Simulation summary

the reaction MoHCp(CO)2* → MoCp(CO)2* + H* on Mo(110) was studied in rev-vdW-DF2, where its r(Mo···H) of the scissile bond in the transition structure equals 2.29 angstrom, its modulus of the imaginary harmonic frequency of the transition structure on a rigid slab equals 478 cm-1, its net atomic Bader charges summed over the adsorbate in the transition state equals -2.07 e and its zero-point vibrational energy correction to the forward reaction barrier equals -0.04 eV.